Simulation summary

compound	symmetry	case	theory	remark	result
CaLa₂Se₄	P2/m, #10	neutral calcium-on-lanthanum antisite defect (site 1 of 2), supercell of 28 atoms	DFT (r2SCAN)	doubtful: the moment doesn't fit the electron count, so bands are partly filled on this k-mesh	net spin moment of the cell 0.529 μB; largest spin moment on one atom 0.110 μB
gadolinium orthovanadate	I4₁/a, #88	chlorine incorporated on the oxygen sublattice, substitution level 1/16	DFT (r2SCAN)	-	net spin moment of the cell 29 μB; largest spin moment on one atom 6.758 μB
CsB₂TaO₆	Pmn2₁, #31	phosphorus incorporated on the oxygen sublattice (site 1 of 4), substitution level 1/24	DFT (r2SCAN)	-	net spin moment of the cell 1 μB; largest spin moment on one atom 0.508 μB
Li₂ThTl₂S₄	C2/m, #12	antimony incorporated on the sulfur sublattice (next to 1 Li), substitution level 1/16	r2SCAN+rVV10	-	net spin moment of the cell 1 μB; largest spin moment on one atom 0.370 μB
CoNi₃CuAl₅	P4mm, #99	zinc incorporated on the nickel sublattice (site 1 of 3), substitution level 1/12	DFT (r2SCAN)	doubtful	net spin moment of the cell 2.174 μB
Mg₂PN₃	Cmc2₁, #36	indium incorporated on the magnesium sublattice, substitution level 1/16	r2SCAN+D3(BJ)	-	net spin moment of the cell 1 μB; largest spin moment on one atom 0.165 μB
LiCu2TaSe4	P-42m	As substituting for Se, 1 in 16	DFT (PBEsol)	doubtful: the moment doesn't fit the electron count, so bands are partly filled on this k-mesh	net spin moment of the cell 0.777 μB; largest spin moment on one atom 0.139 μB
Mg₂AgAlS₄	I-42m, #121	sodium incorporated on the magnesium sublattice, substitution level 1/10	r2SCAN+D3(BJ)-ATM	-	net spin moment of the cell 1 μB; largest spin moment on one atom 0.066 μB
PbZnTe₂	-	neutral lead vacancy defect in a sheet, supercell of 36 atoms	DFT (r2SCAN)	-	net spin moment of the cell 2 μB; largest spin moment on one atom 0.373 μB
GaAl3As2P2	Pm	neutral As vacancy (next to 4 Al), 32-atom cell	LAK	-	net spin moment of the cell 1 μB; largest spin moment on one atom 0.068 μB
Gd₃SbO₃	C2/m, #12	barium incorporated on the gadolinium sublattice (site 2 of 3), doped with 16.7% barium	HSE03	not the ground state	net spin moment of the cell 34.8 μB; largest spin moment on one atom 6.927 μB
Ag5Hg4P8Cl5	C2/m	neutral Ag vacancy (3-fold site), 44-atom cell	DFT (PBEsol)	doubtful: the moment doesn't fit the electron count, so bands are partly filled on this k-mesh	net spin moment of the cell 0.814 μB; largest spin moment on one atom 0.140 μB
thortveitite-type dicalcium diarsenate	-	hydrogen incorporated on the oxygen sublattice (site 1 of 3), substitution level 1/21	r2SCAN+D3(BJ)	-	net spin moment of the cell 1 μB; largest spin moment on one atom 0.084 μB
Ba2In2O5	C2/m	K substituting for Ba, 12.5% K	DFT (r2SCAN)	-	net spin moment of the cell 1 μB; largest spin moment on one atom 0.589 μB
Mg₂Cd₃Se₂Te₃	I-4m2, #119	sodium incorporated on the magnesium sublattice, substitution level 1/6	DFT (PBEsol)	doubtful	net spin moment of the cell 0.120 μB; largest spin moment on one atom 0.026 μB
RuAl₂	I4/mmm, #139	palladium incorporated on the aluminum sublattice, doped with 25% palladium	DFT (r2SCAN)	doubtful	net spin moment of the cell 0.244 μB; largest spin moment on one atom 0.107 μB
Mn₂HfSnO₆	R3, #146	indium incorporated on the manganese sublattice (6-fold site), substitution level 1/8	DFT (PBEsol)	doubtful: the moment doesn't fit the electron count, so bands are partly filled on this k-mesh	net spin moment of the cell 4.591 μB; largest spin moment on one atom 4.111 μB
indium orthovanadate-V	-	nickel incorporated on the vanadium sublattice, substitution level 1/4	TASK	-	net spin moment of the cell 1 μB; largest spin moment on one atom 0.333 μB
mcbirneyite (copper(II) orthovanadate)	-	antimony incorporated on the vanadium sublattice, substitution level 1/4	LDA+U	-	net spin moment of the cell 6 μB; largest spin moment on one atom 0.694 μB
Ca3BPO3	P63/mmc	Ge substituting for B, 1 in 6	mBEEF	-	net spin moment of the cell 1 μB; largest spin moment on one atom 0.221 μB
sodium manganese trichloride	R-3, #148	neutral sodium vacancy defect, supercell of 30 atoms	DFT (LDA)	-	net spin moment of the cell 29 μB; largest spin moment on one atom 4.299 μB
LaO2	C2/m	P substituting for O (5-fold site), 1 in 36	r2SCAN+D4	-	net spin moment of the cell 1 μB; largest spin moment on one atom 0.144 μB
cubic strontium titanium trioxide	-	cerium incorporated on the strontium sublattice, doped with 12.5% cerium	DFT (r2SCAN)	doubtful: the moment doesn't fit the electron count, so bands are partly filled on this k-mesh	net spin moment of the cell 0.685 μB; largest spin moment on one atom 0.928 μB
wurtzite-derived magnesium germanium nitride	-	scandium incorporated on the germanium sublattice, substitution level 1/8	DFT (r2SCAN)	-	net spin moment of the cell 0.930 μB; largest spin moment on one atom 0.202 μB